First-principles data

rMS-RPBEl run on Al5Pt4Ge [Cmmm] finished: density of states within about 0.2 eV of the Fermi level = 0.295 states/eV per atom
WC run on anti-ThCr2Si2-type BiDy2O2 finished: density of states within about 0.2 eV of the Fermi level = 5.589 states/eV per atom, spin polarisation near the Fermi level = -97.88 %, largest spin moment on one atom = 4.802 μB
MS2 run on ordered VZr0.5Ti0.5Si2 [Pm] finished: density of states within about 0.2 eV of the Fermi level = 0.581 states/eV per atom
r2SCAN meta-GGA run on Mn2LaBaS5 [P4/mmm], -0.75% equibiaxial strain in (001) finished: density of states within about 0.2 eV of the Fermi level = 0.169 states/eV per atom, spin polarisation near the Fermi level = 69.18 %, largest spin moment on one atom = 3.921 μB